Simulation summary

Within PET-MAD-S 1.6 (machine-learned potential), Ag2FCl [R-3m] is found to have a heat of formation of -0.91 eV atom⁻¹.
Within PET-MAD-S 1.6 (machine-learned potential), ZnSr<sub>2</sub>N<sub>2</sub> [#139] (biaxial ε<sub>∥</sub> = +2%, (001) plane) is found to have a strain energy of 6.297 meV per atom and a mean in-plane normal stress in the tension-positive convention of 2.540 GPa.